Computed values

Ba2GdMoO6 (space group C2/m, monoclinic) was studied in r²SCAN+U, where its mean spins with what they induce (Gd) equals 7 μB and its mean spins with what they induce (Mo) equals 1 μB. Within r²SCAN+rVV10, Ba11GaSb9 (space group Iba2, orthorhombic) is found to have a formation energy of -1.25 eV per atom. Within r²SCAN, Nb5W (space group Cmmm) is found to have a plasma frequency of 7.60 eV, a rms Fermi velocity of 5.80 ×10⁵ m/s, a resistivity times mean free path of 5.33 ×10⁻¹⁶ Ω m², a lowest plasma frequency of 7.17 eV, a highest plasma frequency of 8.31 eV and a resistivity times mean free path along best axis of 4.48 ×10⁻¹⁶ Ω m². Ca5CrN5 (space group Pbcm, orthorhombic) was studied in HSE, where its sizes of the largest moments within atomic spheres (Cr) equals 0.81 μB. Within r²SCAN, Pt2RhV (space group Ama2, orthorhombic) is found to have a states at the Fermi level per eV per atom of its element (V 3d) of 1.02, a states at the Fermi level per eV per atom of its element (Rh 4d) of 0.84 and a states at the Fermi level per eV per atom of its element (Pt 5d) of 0.52. Within r²SCAN, C2Sc4SnTe (space group P-6m2, hexagonal) is found to have a resistivity times mean free path along worst axis of 241 ×10⁻¹⁶ Ω m². F4Rh (space group Fdd2, orthorhombic) was studied in r²SCAN shifted to the HSE06 gap, where its refractive index at 589 nm (along a) equals 3.27, its refractive index at 589 nm (along b) equals 4.16 and its refractive index at 589 nm (along c) equals 2.47. Within HSE, RuSb4 (space group C2/c, monoclinic) is found to have a theoretical least direct gap of 0.75 eV, a theoretical band gap with spin-orbit coupling of 0.31 eV and a theoretical least direct gap with spin-orbit coupling of 0.72 eV. Within HSE, BBaS3 (space group P1, triclinic) is found to have a theoretical least direct gap of 3.46 eV and a theoretical band gap with spin-orbit coupling of 3.29 eV. Within r²SCAN, GaH2O6Pu (space group P-1, triclinic) is found to have a distance to the next valence band of its spin of 0.33 eV. LiPr2RhO6 (space group P21/c) was studied in r²SCAN, where its nearest neighbours (Rh–O) equals 1.93 Å, its nearest neighbours (Li–O) equals 2.03 Å and its nearest neighbours (Pr–O) equals 2.39 Å. CuHfInSeTe2 (space group Cmcm, orthorhombic) was studied in HSE, where its theoretical band gap equals 0.47 eV. Within r²SCAN+rVV10 shifted to the HSE06 gap, C14H16CdN10O8 (space group P-1, triclinic) is found to have a refractive index at 589 nm (at 58° from a) of 1.49, a refractive index at 589 nm (at 46° from b) of 1.87 and a refractive index at 589 nm (at 35° from a) of 2.10. Within r²SCAN, Ti2Ir2Sn (space group P4/mbm) is found to have a bulk modulus of 192 GPa. Within r²SCAN, Hf2Ir3Zr (space group Cmmm, orthorhombic) is found to have a permittivity at 633 nm (ε1) of -1.8 and a permittivity at 633 nm (ε2) of 16. Within r²SCAN+rVV10, Tl3GeF7 (space group Cm) is found to have an electrons per atom (filled shells, Ge 4p) of 0.7, a band centre from the valence band top (filled shells, Ge 4p) of -5.69 eV, an electrons per atom (filled shells, F 2p) of 5.6 and a band centre from the valence band top (filled shells, F 2p) of -3.53 eV. Within r²SCAN, GeNi4SiSr2 (space group P-3m1, trigonal) is found to have a colour CIELAB (L*) of 73, a colour CIELAB (a*) of 0.00, a colour CIELAB (b*) of -2 and a colour CIELAB (C*) of 2. Within r²SCAN, Ca2CoH5 (space group I4mm) is found to have a r2SCAN gap without the coupling of 0.48 eV. B4Mo2V (space group Immm, orthorhombic) was studied in r²SCAN, where its reflectance (450 nm) equals 46 %, its reflectance (550 nm) equals 54 %, its reflectance (633 nm) equals 62 % and its reflectance (650 nm) equals 64 %. Within r²SCAN+rVV10, C18H16N2 (space group P-1, triclinic) is found to have an electron effective mass of 2.70 electron masses. Rb2NaPaSe4 (space group P2/m) was studied in r²SCAN+rVV10, where its distance to the next valence band equals 0.16 eV. Within r²SCAN, Ag3Ga8Ho3 (space group Immm, orthorhombic) is found to have a reflectance (450 nm) of 59 %, a reflectance (550 nm) of 60 %, a reflectance (633 nm) of 61 % and a reflectance (650 nm) of 61 %. AgInY2 (space group P4/mmm, tetragonal) was studied in r²SCAN, where its bulk modulus equals 67 GPa. Within r²SCAN+rVV10, FrNaRbSb (space group P-3m1, trigonal) is found to have a field gradient Vzz (Na) of 1.73 ×10²¹ V/m², a field gradient's asymmetry (Na) of 0.00, a quadrupole coupling size (Na) of 4.36 MHz, a highest NQR line (Na) of 2.18 MHz, a field gradient Vzz (Sb) of -0.36 ×10²¹ V/m² and a field gradient's asymmetry (Sb) of 0.00. Within r²SCAN, MgScY4 (space group P4/mmm, tetragonal) is found to have a mean Bader charge (Sc) of -0.67 e and a mean Bader charge (Mg) of -0.94 e. Within r²SCAN+rVV10, La3GaSe6 (space group Cmc21) is found to have a shear modulus of 21.3 GPa, a Young's modulus of 56.3 GPa, a Poisson ratio of 0.32, a density of 5.46 g/cm³, a hydrostatic bulk modulus of 52.8 GPa and a universal anisotropy index of 0.24. Bi3O32V16 (space group P1, triclinic) was studied in r²SCAN+U, where its electron mass (at 20° from [011]) equals 1.7 m_e, its electron mass (at 13° from the normal to the bc plane) equals 4.7 m_e and its electron mass (at 9° from [01−1]) equals 12 m_e. Within r²SCAN+rVV10, C19H11BrN2O3 (space group P-1) is found to have a hole mass (at 2° from a) of 5.6 m_e. Within r²SCAN+U, Cs2Np2O7 (space group C2/m, monoclinic) is found to have a formation energy of -2.77 eV per atom. Within r²SCAN+rVV10, NbNi2SeTe2 (space group P21/m, monoclinic) is found to have an interband ε2 (0.5 eV) of 30, an interband ε2 (0.75 eV) of 14, an interband ε2 (1 eV) of 11, an interband ε2 (1.25 eV) of 12, an interband ε2 (1.5 eV) of 13 and an interband ε2 (2 eV) of 14. Na2LiTlCl4 (space group Cmcm) was studied in HSE, where its theoretical band gap equals 5.25 eV. Fe3SnTi2 (space group P63/mmc, hexagonal) was studied in r²SCAN, where its reflectance (450 nm) equals 53 %, its reflectance (550 nm) equals 54 %, its reflectance (633 nm) equals 58 % and its reflectance (650 nm) equals 58 %.